Compound	Symmetry	System	Functional	Remark	Result
bixbyite In₂O₃	Ia3̄, no. 206	In vacancy neighboring the O vacancy (V_In–V_O)	HSE	the host may rearrange around v_In–v_O(+2)	metastable (2+/1+) defect level above the top of the valence band 1.61 eV; metastable (2+/1+) defect level below the bottom of the conduction band 0.99 eV
Sr₅Ti₂N₆	C2/c, no. 15	Ti vacancy (V_Ti)	r2SCAN with HSE06 band edges	further charges may be stable	(2+/1-) defect level above the top of the valence band 1.55 eV; (2+/1-) defect level below the bottom of the conduction band 1.04 eV; (1-/2-) defect level above the top of the valence band 2.25 eV; (1-/2-) defect level below the bottom of the conduction band 0.34 eV; (2-/4-) defect level above the top of the valence band 2.40 eV; (2-/4-) defect level below the bottom of the conduction band 0.19 eV
Zn9Ga2Al	P4/mmm	neutral Ga vacancy, Ga-rich	r²SCAN	ends as Zn on Ga's site beside a vacancy of Zn	formation enthalpy 0.19 eV
BaSrZn₂O₂Se₂	P3m1, no. 156	(112̄0) surface plane, BaSrZn₂O₂Se₂-terminated, with BaSrZn₂O₂Se₂ beneath, from the bulk band edges	r²SCAN	-	electron affinity (EA) 1.94 eV
diamond cubic Si	Fd-3m	Sn on Si's site next to interstitial N	HSE	-	(1+/0) defect level above the top of the valence band 0.62 eV; donor ionization energy (1+/0) 0.52 eV; acceptor ionization energy (0/1-) 1.05 eV; (0/1-) defect level below the bottom of the conduction band 0.09 eV
SrMnSb₂	P4/nmm, no. 129	(100) surface plane, SrMnSb₂-terminated, with SrMnSb₂ beneath	r2SCAN+rVV10	-	specific surface energy 0.83 J m-2
monoclinic ZrO2	P21/c	Al on Zr's site next to Y on Zr's site	PBE0	the host may rearrange around Al_Zr–Y_Zr(0); the host may rearrange around Al_Zr(+1)	E_bind (Al_Zr• + Y_Zr′ → (Al_Zr–Y_Zr)×, > 0 is attractive) 1.70 eV
Ca₄Pt₃Au	P4/mmm, no. 123	(101) surface plane, terminated by a half-occupied layer of Pt, with 2 Ca beneath	r²SCAN	-	workfunction 3.19 eV
Bi3ScO6	R-3	interstitial Sc, in the growth that favours it most	r2SCAN with HSE06 band edges	further charges may be stable	energy of formation for net charge +3 with the electron chemical potential at the VBM -2.70 eV; energy of formation for net charge +2 with the electron chemical potential at the VBM -0.25 eV; energy of formation for net charge +1 with the electron chemical potential at the VBM 1.70 eV
HfSiO4	I41/amd	Ta migration by the interstitial mechanism, zircon-type, charge +5	HSE	-	migration energy along [0 0 1] 1.12 eV
ordered Cd₀.₇₅Zn₀.₂₅Te	I4̄2m, no. 121	interstitial Cd (Cdᵢ)	HSE	further charges may be stable	(2+/1+) defect level above the top of the valence band 1.32 eV; (2+/1+) defect level below the bottom of the conduction band 0.39 eV; (1+/0) defect level above the top of the valence band 1.50 eV; donor ionization energy (1+/0) 0.21 eV
ordered Mg₀.₈Cd₀.₂S	I4̄m2, no. 119	(001) surface plane, terminated by a half-occupied layer of Cd, with S beneath	r²SCAN	-	shift of the outer Cd atoms toward the vacuum, relative to the slab midplane -1.15 Å
CuBS₀.₇₅Se₁.₂₅	I4̄2d, no. 122	random alloy	r²SCAN	-	formation energy per atom -0.27 eV per atom
Ca₂VN₃	C2/c, no. 15	(101̄) surface plane, CaV-terminated, with CaN₂ beneath	r²SCAN	-	unoccupied surface-state depth (E_c − E_ss) 0.96 eV; isotropic surface stress f (tensile positive) 0.6 N/m
Ba2CaC6O6N6	R-3	(0001) surface, ending in Ba over C3O3N3, from the bulk band edges	r²SCAN	-	electron affinity (EA) 0.98 eV
ordered Ge₀.₂₅Si₀.₇₅	P4̄m2, no. 115	interstitial H atom (Hᵢ)	r2SCAN with HSE06 band edges	-	zero-phonon energy for electron capture at a centre of charge 0 0.67 eV; reorganisation energy λ for electron capture by a centre of charge 0 1.15 eV